DFT results

Formula, System, Theory, Remark, Fermi-referenced Co 2p3/2 XPS binding energy calibrated to a single measured peak [eV]
bare Co(0001), "surface Co atom (bonded to 9 Co, and to Cl of the adsorbate; 0.1 Å above the adsorbate-free surface's top heavy atom; one of 3 alike) beside reacted AlMe2Cl (split into CH3Al (on Co), CH3 (on Co) and Cl (on Co)), coverage 1.19 per nm²", RPBE ΔSCF on r2SCAN+rVV10 geometries, "its lab check passed, but had no case like this; its calibration, in a metal, may not carry over; other products may be lower; about the mean of a spin-split line", 778.10
"bare CoSi2(111), ending in a Si-Co-Si trilayer", "surface Co atom (bonded to H and 7 Si; 0.5 Å below the adsorbate-free surface's top heavy atom) beside reacted SiH4 (split into SiH3 (on Co) and H (on Co and Si)), coverage 0.91 per nm²", PBEsol ΔSCF on r2SCAN+rVV10 geometries, "its lab check passed, but had no case like this; its calibration, in a metal, may not carry over; other products may be lower", 778.49